We ran HSE06 on r2SCAN geometries on 4H-SiC (P63mc) with Cd on 2.78% of the C sites (1.3×10²¹ cm⁻³) (periodic array of neutral dopants, site beside 4 Si (hexagonal), at the undoped r2SCAN lattice, site symmetry 3m, no spin-orbit coupling) (remark: not checked against measurements; another form is close in energy, and other methods may prefer it) and found that its computed mean energy of the lowest majority-spin impurity band in the gap (above the valence band edge) is 1.72 eV, its computed bottom of the lowest majority-spin impurity band in the gap (above the valence band edge) is 1.62 eV, its computed top of the lowest majority-spin impurity band in the gap (above the valence band edge) is 1.81 eV, its filling of the lowest majority-spin impurity band in the gap is 100 %, its share on Cd of the lowest majority-spin impurity band in the gap is 32 % and its share on Cd's neighbors of the lowest majority-spin impurity band in the gap is 32 %.

When Fe-doped 2H-WS$_{2}$ (P63/mmc) with 4.17% of W sites substituted (7.7×10²⁰ cm⁻³) (layered bulk, ordered neutral dopant array, undoped-host r2SCAN+rVV10 cell, -6m2 site, no SOC) is calculated with LAK on r2SCAN+rVV10 geometries (remark: not checked against measurements; another form is close in energy, and other methods may prefer it; the valence band edge is ill-defined), the computed mean energy of the lowest majority-spin impurity band in the gap (above the valence band edge) is 0.32 eV, the computed bottom of the lowest majority-spin impurity band in the gap (above the valence band edge) is 0.25 eV, the computed top of the lowest majority-spin impurity band in the gap (above the valence band edge) is 0.40 eV, the filling of the lowest majority-spin impurity band in the gap is 0.0 %, the share on Fe of the lowest majority-spin impurity band in the gap is 7 % and the share on Fe's neighbors of the lowest majority-spin impurity band in the gap is 14 %.

When 4H-SiC (P63mc) with V on 2.78% of the Si sites (1.3×10²¹ cm⁻³) (periodic array of neutral dopants, site beside 4 C (quasi-cubic), at the undoped r2SCAN lattice, site symmetry m, no spin-orbit coupling) is calculated with HSE06 on r2SCAN geometries (remark: not checked against measurements; another form is close in energy, and other methods may prefer it), the computed mean energy of the lowest majority-spin impurity band in the gap (above the valence band edge) is 0.36 eV, the computed bottom of the lowest majority-spin impurity band in the gap (above the valence band edge) is 0.30 eV, the computed top of the lowest majority-spin impurity band in the gap (above the valence band edge) is 0.50 eV, the filling of the lowest majority-spin impurity band in the gap is 100 %, the share on V of the lowest majority-spin impurity band in the gap is 70 % and the share on V's neighbors of the lowest majority-spin impurity band in the gap is 8 %.

We ran LAK on r2SCAN geometries on 4H-SiC (P63mc) with V on 2.78% of the C sites (1.3×10²¹ cm⁻³) (periodic array of neutral dopants, site beside 4 Si (hexagonal), at the undoped r2SCAN lattice, site symmetry m, no spin-orbit coupling) (remark: not checked against measurements; another form is close in energy, and other methods may prefer it) and found that its computed mean energy of the lowest majority-spin impurity band in the gap (above the valence band edge) is 0.41 eV, its computed bottom of the lowest majority-spin impurity band in the gap (above the valence band edge) is 0.32 eV, its computed top of the lowest majority-spin impurity band in the gap (above the valence band edge) is 0.47 eV, its filling of the lowest majority-spin impurity band in the gap is 100 %, its share on V of the lowest majority-spin impurity band in the gap is 49 % and its share on V's neighbors of the lowest majority-spin impurity band in the gap is 19 %.

When Ta-doped Zn$_{2}$SnO$_{4}$ (P$_{4122}$), 6.25% Ta_Zn, 1.5×10²¹ cm⁻³ (periodically repeated neutral dopants, site with 6 O neighbors and point symmetry 1, r2SCAN lattice constants of the pristine host, no SOC) is calculated with HSE06 on r2SCAN geometries (remark: not checked against measurements), the computed mean energy of the lowest majority-spin impurity band in the gap (above the valence band edge) is 0.11 eV, the computed bottom of the lowest majority-spin impurity band in the gap (above the valence band edge) is 0.02 eV, the computed top of the lowest majority-spin impurity band in the gap (above the valence band edge) is 0.22 eV, the filling of the lowest majority-spin impurity band in the gap is 100 %, the share on Ta of the lowest majority-spin impurity band in the gap is 1 % and the share on Ta's neighbors of the lowest majority-spin impurity band in the gap is 10 %.

We ran HSE06 on r2SCAN+rVV10 geometries on HfS2 (P-3m1) with V on 11.1% of the Hf sites (1.7×10²¹ cm⁻³) (bulk layered crystal, periodic array of neutral dopants, at the undoped r2SCAN+rVV10 lattice, no spin-orbit coupling) (remark: not checked against measurements) and found that its computed mean energy of the lowest majority-spin impurity band in the gap (above the valence band edge) is 0.69 eV, its computed bottom of the lowest majority-spin impurity band in the gap (above the valence band edge) is 0.57 eV, its computed top of the lowest majority-spin impurity band in the gap (above the valence band edge) is 0.83 eV, its filling of the lowest majority-spin impurity band in the gap is 0.0 %, its share on V of the lowest majority-spin impurity band in the gap is 75 % and its share on V's neighbors of the lowest majority-spin impurity band in the gap is 13 %.

When MgZnO$_{2}$ in space group Pmc2₁ doped to 2.6×10²¹ cm⁻³ with W on the Zn sublattice (12.5% of sites) (ordered alloy, periodic neutral dopants, undoped r2SCAN lattice, site symmetry m, no SOC) is calculated with HSE06 on r2SCAN geometries (remark: not checked against measurements; the host is distorted throughout the cell; another form is close in energy, and other methods may prefer it; the valence band edge is ill-defined), the computed mean energy of the lowest majority-spin impurity band in the gap (above the valence band edge) is 2.17 eV, the computed bottom of the lowest majority-spin impurity band in the gap (above the valence band edge) is 1.65 eV, the computed top of the lowest majority-spin impurity band in the gap (above the valence band edge) is 2.32 eV, the filling of the lowest majority-spin impurity band in the gap is 100 %, the share on W of the lowest majority-spin impurity band in the gap is 8 % and the share on W's neighbors of the lowest majority-spin impurity band in the gap is 3 %.